formula & system & method & remark & range of initial-state C 1s core-level shifts among like atoms (max − min) [eV] \\
\hline
hydroxylated α-Al2O3(0001), with 15.3 bridging OH per nm² & C atom (in C9H24HfN3; bonded to 2 H, N and C; one of 3 alike) of the adsorbed product of the step O-H* + Hf(NEtMe)4 → O-Hf(NEtMe)3* + HNEtMe, coverage 0.73 per nm² & r2SCAN on r2SCAN+rVV10 geometries & the product may have lower forms & 0.37 \\